DFT results

r2SCAN meta-GGA predicts that an O atom (bonded to 1 Ga and 2 Zn; to 1 In, 1 Ga and 2 Zn without the defect; 1.77 Å from the defect) at interstitial H (charge +1; as a hydroxyl; nearest metals Zn at 2.3 Å, Zn at 2.3 Å, In at 2.6 Å, Ga at 2.8 Å and In at 3.0 Å) in amorphous 2:1:1 indium-gallium-zinc oxide (remark: such values missed their lab check; a learned potential made the glass) has a ¹⁷O NMR quadrupolar coupling parameter C_Q of 4.14 MHz and an electric field gradient asymmetry parameter of 0.67.
LAK on r2SCAN geometries predicts that an In atom (bonded to 5 O; 3.99 Å from the defect) at interstitial H (charge +1; as a hydroxyl; nearest metals Zn at 2.2 Å, Zn at 2.4 Å, Zn at 2.7 Å, In at 2.7 Å and In at 2.9 Å) in amorphous InGaZnO4 (remark: such values missed their lab check, which had only other elements; a learned potential made the glass) has a ¹¹⁵In nuclear quadrupole coupling constant (C_Q) of 261 MHz.
transition-state theory on r2SCAN+rVV10 predicts that the etch step (*Si)2SiCl2 + HCl(g) → (*Si)SiCl3 + *SiH (HCl breaking the Si-Si back bond; once the site has reacted with 1 HCl) on Si(111) with one H bonded to every outermost Si atom (1.15 nm² cell) (remark: this method missed its lab check on barriers) has a log10(rate/s⁻¹) per free site, from the gas at 1 Torr and 25 °C of -22.0, a log10(rate/s⁻¹) per free site, from the gas at 1 Torr and 250 °C of -11.4, a log10(rate/s⁻¹) per free site, from the gas at 1 Torr and 600 °C of -5.6, a log10 k_ads→TS (s⁻¹) at 25 °C, adsorbed state as reactant of -15.8 and a log10 k_ads→TS (s⁻¹) at 250 °C, adsorbed state as reactant of -4.0.
dielectric-dependent range-separated hybrid r2SCAN predicts that a single As atom adsorbed on a free-standing β-arsenene monolayer (remark: depends on the cell's size; such values missed their lab check) has an E(0/+1) - E_VBM of 0.37 eV, an E_CBM - E(0/+1) of 2.71 eV, a (+1/0) charge transition level relative to the vacuum level of -5.92 eV, an E(-1/0) - E_VBM of 2.08 eV, an E_CBM - E(-1/0) of 1.00 eV and a (0/-1) charge transition level relative to the vacuum level of -4.21 eV.
r2SCAN+rVV10 predicts that the reaction InH3* → In vacancy + InH3(g) at a top In atom (originally bonded to 3 O and 3 F) on fluorine-terminated bixbyite-type In2O3(111) with a F surface density of 3.4 nm⁻² (1.78 nm² cell) (remark: not checked against measurements; a state may be metastable) has an energy required for desorption of the etch product of 2.99 eV.
r2SCAN+rVV10 predicts that a surface Mo atom (bonded to O and 10 Mo, and to O and Mo of the adsorbate; 1.3 Å below the adsorbate-free surface's top heavy atom) beside intact adsorbed MoO2Cl2 on O-covered Mo(110) (0.50 ML, threefold sites, 2×1) (coverage 0.89 per nm²) (remark: partly dissociated, with a bond stretched by over 18%) has a bonded Mo–O distance of 2.13 angstrom, a d_min(Mo–Mo) of 2.60 angstrom, a longest Mo-Mo bond distance of 3.17 angstrom, a r(Mo_surf–O_ads) of 2.04 angstrom and a Mo–Mo bond distance to the adsorbed species of 2.63 angstrom.
ωB97M-V/SMD//B3LYP-D4 predicts that the intermediate in the aqueous cleavage of the Si-O bond of Si(OSiH3)2(OH)-OSiH3 (a cluster model of SiO2) by water (helped by NH3) (3 further explicit waters, etchant at 1 mol/L, associative path; at this point: adduct) has a Wiberg bond order between the central Si and the leaving O of 0.50, a net atomic charge of the silicon centre from intrinsic atomic orbitals of 1.85 e and a leaving-oxygen IAO charge of -1.02 e.
rev-vdW-DF2 predicts that the reaction cyclo[CCCH2CH2CCCH2CH]* → CCH2CH2CCCH2CHC* on Ru(0001) (remark: not checked against measurements) has a reaction energy at infinite separation of the adsorbed species of -0.95 eV.
vdW-DF2 predicts that EtOH adsorbed on bare β-Mo2N(001) (coverage 0.69 per nm², intact) (remark: the surface is metastable, as it has a lower form) has a d_min(O_ads-Mo_surf) of 2.32 angstrom.
r2SCAN+rVV10 predicts that polar orthorhombic (Pca21) HfO2 with Ca on 3.12% of the cation sites and compensating vacancies on 1.56% of the O sites ((001) film at -3% biaxial strain, one quasi-random Hf31CaO63 cell, lowest unconstrained path found for polarization reversal in 32 formula units) (remark: not checked against measurements; the path passes a structure below both polar states) has a switching barrier E_b of 25.9 meV per formula unit.
rev-vdW-DF2 predicts that the reaction Ir(chd)* → Ir* + chd* on Ir(111) (chd: 1,3-cyclohexadiene) (remark: this method missed its lab check; DFT didn't follow the whole path) has an activation energy (E_a) relative to the adsorbed reactant state of 1.07 eV.
B2GP-PLYP-D3(BJ)//ωB97X-D3(BJ) gives As⁻ production from gas-phase AsBr by electron attachment with Br atom loss (remark: not checked against measurements) a minimum energy thermochemically required for the reaction at 0 K of 1.88 eV.
r2SCAN meta-GGA predicts that one added water molecule (whole or as two hydroxyls) in amorphous In-Ga oxide (In:Ga = 1:2) (at a site beside a void where it rests at charge 0 as two hydroxyls, with O bonded to Ga at 1.97 Å, In at 2.20 Å, In at 2.64 Å, and O bonded to Ga at 1.90 Å, Ga at 1.97 Å, Fermi level at the conduction band minimum, against water vapour) (remark: a learned potential made the glass; not checked against measurements, and a related check on crystals missed; without dispersion; one site in one model) has a formation energy in charge state 0 of -1.12 eV.
PBEsol ΔSCF on HSE06 geometries gives a Ga atom (bonded to 1 H at 1.88 Å and 4 N at 1.97 to 2.00 Å; bonded to the added H; 4.0 Å into the GaN from the interface at the N face (000-1) of GaN) at interstitial H (charge -1; 4.6 Å into the GaN from the interface at the N face (000-1) of GaN) in a stack of SiO2 on the polar planes of GaN (remark: atoms' shifts narrowly missed their lab check; one small model of the interface) a Ga 2p chemical shift relative to the same atom in the absence of the defect of -0.63 eV, an initial-state term of ΔE_B(Ga 2p) relative to the same atom in the defect-free model of -0.62 eV and a Ga 2p chemical shift due to final-state effects, relative to the same atom in the defect-free system of -0.01 eV.
ωB97M-V//ωB97X-D3(BJ) gives gaseous SH⁺ (triplet, cation of: sulfanyl radical) (remark: the singlet is spin-contaminated, so the true gap is probably about twice this) a singlet energy relative to the triplet (without ZPE) of 0.54 eV.
HSE06 (partly with r2SCAN force constants) + T-matrix and Boltzmann transport predicts that a Cd substitutional on Al (Cd_Al) in sapphire (aluminum oxide) (charge -1, no free-carrier scattering, averaged over directions) (remark: the same calculation in r2SCAN missed its lab check on dopants that give free carriers; the defect's scattering is probably a little low; may not be converged in the phonon mesh) has a lattice thermal conductivity (LTC) with 1 × 10^17 defects/cm^3 at T = 300 K of 37.3 W m⁻¹ K⁻¹, a lattice thermal conductivity κ_L (300 K, 1e18 defects/cm³) of 37.0 W m⁻¹ K⁻¹, a phonon thermal conductivity at 300 K and a defect density of 1 × 10¹⁹ cm⁻³ of 35.0 W m⁻¹ K⁻¹, a κ_L at 300 K with 1 × 10²⁰ defects/cm³ of 26.8 W m⁻¹ K⁻¹ and a lattice part of the thermal conductivity at 300 K with 1 × 10²¹ defects per cm³ of 12.8 W m⁻¹ K⁻¹.
optB88-vdW//r2SCAN+rVV10 gives the reaction O-H* + SiMe3(NMe2) → O-SiMe3* + HNMe2 (SiMe3(NMe2) = (dimethylamino)trimethylsilane) on β-Si3N4(0001) with 6.0 OH/nm² and 6.0 NH/nm² (1.50 nm² cell) (remark: not checked against measurements; the slab has a lower form) an energy change of reaction from isolated reactants to adsorbed products of -1.64 eV, an overall reaction energy, separated reactants to separated products of -1.08 eV and a desorption energy E_des of the gas-phase product of 0.57 eV.
r2SCAN meta-GGA predicts that slip by 1/2[1-10] on (111) in CoSi2 [Fm-3m] (between atomic planes 1.57 Å apart, under 2% tensile biaxial strain in the plane) (remark: not checked against measurements) has an unstable stacking-fault energy, relaxed only along the normal of 1665 mJ/m², a position of the unstable stacking fault as a fraction of the slip vector (normal relaxation only) of 0.5 and an ideal shear strength (atoms relaxed only normal to the slip plane) of 17.25 GPa.
LC-ωPBE-D3(BJ)/SMD//B3LYP-D4 with no outer waters gives the aqueous conversion of [Hg(C6H5N3)(OH)(H2O)2]⁺ (distorted seesaw, singlet, ligand bound by 1 ring N, protonated at ring N) to [Hg(C6H5N3)(OH)]⁺ (linear, singlet, ligand bound by 1 ring N, protonated at ring N) (balanced by liquid water; ligand, in any protonation state: benzotriazole) (remark: not checked against measurements) a standard Gibbs free energy change at 25 °C of -18.4 kJ/mol.
rev-vdW-DF2 gives Rh(C2H4)Cl2* → RhCl2* + C2H4* on Rh(111) (remark: this method puts whole depositions too far uphill) a reaction energy at infinite separation of the adsorbed species of -0.03 eV.
transition-state theory with Eckart tunneling on r2SCAN-D4//ωB97X-D3(BJ) gives the gas-phase ligand-exchange pathway from Ir(acac)(CO)2 + BCl3 to IrCl(CO)2 + BCl2OC(CH3)(CHC(CH3)(O)) (acac: acetylacetonate) (remark: not checked against measurements; overstated, as the saddle lies below the reactants) a log10 of the bimolecular rate constant in cm³/(molecule·s) at 100 °C (high-pressure limit) of -16.8, a log10 of the bimolecular rate constant in cm³/(molecule·s) at 200 °C (high-pressure limit) of -16.4, a log10 of the bimolecular rate constant in cm³/(molecule·s) at 300 °C (high-pressure limit) of -16.2 and a log10 of the bimolecular rate constant in cm³/(molecule·s) at 400 °C (high-pressure limit) of -16.0.
HSE06 ΔSCF on r2SCAN+rVV10 geometries gives an F atom (bonded to C, and to Hf of the surface) of intact adsorbed hexafluoroacetylacetone (enol) on hydroxylated monoclinic HfO2(-111), with 2.3 terminal OH and 2.3 bridging OH per nm² (coverage 0.76 per nm²) (remark: not checked against measurements; at best metastable, as a reacted form is lower; a bond of the surface opens) a chemical shift ΔE_b of the F 1s photoelectron line against C-bonded F (1.35 Å from its heavy-atom neighbour) in hexafluoroacetylacetone vapour of -1.42 eV.
optB88-vdW//rev-vdW-DF2 gives N(CH3)2 adsorbed on Si-terminated hexagonal MoSi2(10-11) (remark: the same calculation in rev-vdW-DF2 missed its lab check) a formation energy (gas-phase references: CH4, NH3, H2) of 0.78 eV.
r2SCAN meta-GGA predicts that an interstitial O atom (O_i) in TiSi2 (titanium disilicide) [Fddd, #70] (most stable site, O next to 2 Si and 1 Ti) has an O LVM energy (lowest of 3 modes, fixed host) of 30 meV, a second-lowest of the three local vibrational mode energies of O (host atoms fixed) of 65 meV and a highest of the three localised-mode energies of oxygen (frozen host) of 75 meV.
HISS + transition-state theory with r2SCAN prefactors predicts that H interstitial in 4:1:1 (In:Ga:Zn) amorphous In-Ga-Zn oxide (174-atom sample no. 4) (remark: a learned potential made the glass; the activation energy is too high, to judge by measurements) has an activation energy of the defect diffusion coefficient, charge +1, 100–400 °C of 1.50 eV and a lg(D_0 / cm² s⁻¹), charge state +1, Arrhenius fit over 100–400 °C of -0.7.
RPBE on r2SCAN geometries predicts that the Ge primary knock-on atom (PKA) in Ge (germanium) [Fd-3m, #227] (bonded to 4 Ge, 144-atom cell at 0 K, kicked about 3° off [100], 52° from pointing at a bonded neighbour, on a line that passes 1.9 Å from the Ge atom 1.5 Å ahead, one trajectory after a recoil of 17.2 eV) (remark: not checked against measurements) has a trajectory maximum of E_pot − E_pot(perfect crystal) of 12.84 eV.
HSE06 (partly with r2SCAN force constants) + T-matrix and Boltzmann transport predicts that a Ti substitutional on Ga (Ti_Ga) in zinc-blende gallium(III) phosphide [F-43m, #216] (charge +1, no free-carrier scattering, 1e20 defects/cm³) (remark: the same calculation in r2SCAN missed its lab check on dopants that give free carriers; from a small supercell, whose images affect the defect strongly) has a mean phonon-defect scattering rate at 0.5 THz (mass perturbation only) of 0.00086 ns⁻¹, a mean phonon-defect scattering rate at 1 THz (mass perturbation only) of 0.015 ns⁻¹, a mean phonon-defect scattering rate at 1.5 THz (mass perturbation only) of 0.090 ns⁻¹, a mean phonon-defect scattering rate at 2 THz (mass perturbation only) of 0.37 ns⁻¹ and a mean phonon-defect scattering rate at 3 THz (mass perturbation only) of 5.0 ns⁻¹.
HSE06 on r2SCAN+rVV10 geometries gives Sc-doped wurtzite GaN with Sc on 25% of cation sites ((0001) film at +3% biaxial strain, one quasi-random Ga36Sc12N48 cell) (remark: this method missed its lab check) a calculated band gap (counting any defect levels) of 3.16 eV.
DFT-LDA predicts that wurtzite AlN with Gd on 33.3% of the cation sites ((0001) film at -3% biaxial strain, one quasi-random Al32Gd16N48 cell, uniform polarization reversal through the layered hexagonal structure) (remark: not checked against measurements) has a switching barrier E_b of 477.4 meV per formula unit and an energy difference between the reversed and initial states at fixed dopant positions of 6.5 meV per formula unit.
r2SCAN meta-GGA gives an unsupported Ø 1.29 nm nanowire with [100] axial orientation, made of NiAl (nickel monoaluminide) [Pm-3m, #221] (32 atoms per repeat, as Al16Ni16, 300 K, current along the wire) (remark: not checked against measurements) a Sharvin conductance of 15.1 G₀, a Sharvin conductance per unit area of 0.895 ×10¹⁵ S/m², a ballistic conductance per area normalized to the bulk value of 0.906 and a σ/σ_bulk (same constant τ) of 0.585.
B2GP-PLYP-D3(BJ)//ωB97X-D3(BJ) predicts that cleavage of the CrOF2–O bond in gas-phase CrO2F2 (remark: not checked against measurements; the double hybrid and the other functionals disagree; spin-contaminated) has a 0 K bond dissociation energy of 6.05 eV.
rev-vdW-DF2//r2SCAN+rVV10 gives the reaction [C4H9S]* + HfCl4 → Cl* + [C4H9S]HfCl3 at a full inhibitor layer of butanethiol (bound by BuSH + OH* → C4H9S* + H2O; 4.1 per nm²) on a-MoO3 with 4.1 OH/nm² (Mo native oxide model) (1.46 nm² cell) (remark: not checked against measurements; from a constrained structure, not a true saddle; one patch of a glass that a learned potential made; the products lie above the transition state) a transition-state energy referenced to the reactants at infinite separation of 0.75 eV.